DFT results

formula; functional; remark; result
one Cs atom on free-standing monolayer 1T-HfSe2 with two Se vacancies, one in each face and as close as they can be; RPBE on r²SCAN+rVV10 geometries; "not checked against measurements; the empty opening is metastable"; penetration barrier through the sheet from the landing site 3.23 eV
one Nb atom on a free-standing octahedral (1T) HfSe₂ monolayer missing one Se atom from the upper face and a nearest Se atom from the lower face; r²SCAN+rVV10; "not checked against measurements; the empty opening is metastable"; penetration barrier through the sheet from the landing site 1.36 eV
one cadmium atom on an unsupported, defect-free monolayer of 1T-PtS₂; HSE06+rVV10 on r²SCAN+rVV10 geometries; "not checked against measurements; the highest hop lies on one face, not in the crossing"; penetration barrier through the sheet from the landing site 3.32 eV
single Si atom on free-standing single-layer 1H-WS₂ with a monovacancy in the upper S plane; RPBE-D3(0) on r²SCAN+rVV10 geometries; "r2SCAN+rVV10 missed the one such barrier measured; bonds of the sheet break open; the atom probably desorbs more easily than it passes; assumes that the spin changes freely; partly strain, at r2SCAN+rVV10's lattice constant"; "translocation barrier from the upper-side landing site 4.35 eV; penetration barrier from the lower side, relative to the initially adsorbed state 2.26 eV"
one Cd atom on free-standing monolayer 1T-TiS2 with one S vacancy in the upper face; r²SCAN+rVV10; not checked against measurements; "through-layer migration barrier for an atom landing on the upper face, relative to its landing site 2.43 eV; Eb(bottom→top) through the sheet, referenced to the landing site 1.83 eV"
graphene (free-standing) with a six-atom, single-ring hole whose 6 rim atoms each bear one F, plus one S atom; r²SCAN+rVV10; "r2SCAN+rVV10 missed the one such barrier measured; the atom probably desorbs more easily than it passes"; penetration barrier through the sheet from the landing site 2.05 eV
one Sn atom on free-standing monolayer 1T-HfSe2 with two Se vacancies, one in each face and as close as they can be; rev-vdW-DF2 on r²SCAN+rVV10 geometries; "not checked against measurements; may not be converged; the empty opening is metastable; assumes that the spin changes freely; leaving the opening costs more"; "penetration barrier through the sheet from the landing site 0.18 eV; barrier to cross the sheet from its most stable binding site 0.22 eV"
Sr adatom on free-standing 1H-WS₂ monolayer with a WS_3 vacancy cut from the upper face, one W removed with three of its S neighbours; HSE06+rVV10 on r²SCAN+rVV10 geometries; "not checked against measurements; leaving the opening costs more"; "through-layer migration barrier for an atom landing on the upper face, relative to its landing site 1.82 eV; Eb(bottom→top) through the sheet, referenced to the landing site 1.92 eV"
one Br atom on free-standing monolayer h-BN with a single B vacancy whose 3 rim atoms are replaced by O; HSE06-D3(BJ) on r²SCAN+rVV10 geometries; "r2SCAN+rVV10 missed the one such barrier measured; bonds of the sheet break open; the atom probably desorbs more easily than it passes; partly strain, at r2SCAN+rVV10's lattice constant"; penetration barrier through the sheet from the landing site 4.84 eV
one Br atom on free-standing monolayer 1H-MoS2 with O in place of one S of the upper face; RPBE-D3(0) on r²SCAN+rVV10 geometries; "r2SCAN+rVV10 missed the one such barrier measured; bonds of the sheet break open; new bonds form within the sheet; the atom probably desorbs more easily than it passes; partly strain, at r2SCAN+rVV10's lattice constant"; "translocation barrier from the upper-side landing site 8.61 eV; penetration barrier from the lower side, relative to the initially adsorbed state 8.71 eV"
one Si atom on free-standing pristine graphene; HSE06-D3(BJ) on r²SCAN+rVV10 geometries; "r2SCAN+rVV10 missed the one such barrier measured; bonds of the sheet break open; the atom probably desorbs more easily than it passes; assumes that the spin changes freely; partly strain, at r2SCAN+rVV10's lattice constant"; penetration barrier through the sheet from the landing site 6.99 eV
one S atom on free-standing monolayer 1H-WS2 with two S vacancies, one in each face and as close as they can be; r²SCAN+rVV10; "r2SCAN+rVV10 missed the one such barrier measured; bonds of the sheet break open; only between two bound sites, not for getting free; assumes that the spin changes freely; leaving the opening costs more; changing places with one of the sheet's atoms may be far easier"; penetration barrier through the sheet from the landing site 3.27 eV